With LDA, we obtain for BeTe [F-43m] a volume per atom of 21.5 Å^3/atom. With PET-OMat-S (machine-learned potential), we obtain for tetragonal C3NbTaTi [I4mm] an enthalpy of formation of -0.72 eV per atom.